Simulation summary

Sc4ZrCu in P4/mmm, neutral Cu interstitial, 24-atom cell
functional: HSE06
mean density of states in a window of roughly ±0.4 eV centred on EF: 0.815 states/eV per atom

Mo3B2 in No. 127, Y_Mo center (12-fold site), dopant: Y, 16.7%
functional: r2SCAN
mean density of states in a window of roughly ±0.4 eV centred on EF: 0.473 states/eV per atom